{"formula": "WTi3O8", "sg": "Cmmm", "case": "neutral O vacancy (site 2 of 3), 24-atom cell", "xc": "LDA", "remark": "doubtful", "electronic DOS in a window of about ±0.4 eV centered on the Fermi energy [states/eV per atom]": 0.500}
{"formula": "HfIn2N3", "sg": "#71", "xc": "PBEsol", "avg. distance from In to its 6 NNs [Å]": 2.404}